DFT results

Q: What does the study of a defect (r2SCAN, against HSE06's band edges) give for interstitial Li in ZnAl2GeN4 (I-42m)?
A: The E_f(defect) at E_F = (E_V + E_C)/2 for the most favorable chemical potentials is 1.22 eV and the formation energy of the interstitial with the Fermi level at midgap, referenced to the pure element is 0.29 eV.

Task: estimate the r2SCAN+rVV10 result for Cd2SbBr(1 0 1) (I-42d) (remark: from the mean of two faces 0.3 eV apart).
Answer: electron affinity χ from a semilocal functional 4.49 eV and ionization potential (semilocal DFT) 5.40 eV

Task: estimate the r2SCAN+rVV10 result for CaPbTe2 (R-3m).
Answer: heat of formation -1.18 eV per atom

Task: estimate the r2SCAN+rVV10 result for BiScO4(3 1 0) (I4_1md) (remark: may be polar).
Answer: γ_surf 1.41 J m-2

Q: What does r2SCAN+rVV10 give for Tl16Hg7MoTe16 (Cm)?
A: The calculated bandgap is 0.77 eV.

Task: estimate the DFT (r2SCAN) result for NaInSe2 (R-3m).
Answer: heat of formation -1.01 eV per atom

Q: What does DFT (r2SCAN) give for PtZn2Ga (P6_3/mmc)?
A: The shear modulus of elasticity is 48 GPa and the Young's modulus is 128 GPa.

Task: estimate the r2SCAN+rVV10 result for K2Ca(SeO3)2(01-15) (R-3m).
Answer: γ_surf 0.43 J m-2

Task: estimate the DFT (r2SCAN) result for Tm3RuZn2 (P4/mmm) (remark: 4f moments left out).
Answer: net magnetic moment μ 0.00 Bohr magnetons per atom

Task: estimate the the study of a defect (r2SCAN+rVV10, against HSE06's band edges, with one trapped carrier's self-interaction removed) result for Be replacing Sc in Ba3ScBi3 (Cmce).
Answer: E_f(defect) at E_F = (E_V + E_C)/2 for the most favorable chemical potentials 1.04 eV

Task: estimate the DFT (r2SCAN) result for GeSe15O32 (Cm).
Answer: electronic part of the relative permittivity at the r²SCAN level 3.87

Q: What does r2SCAN+rVV10 give for Li2TaO3(1 0 1) (Immm)?
A: The γ_surf is 1.22 J m-2.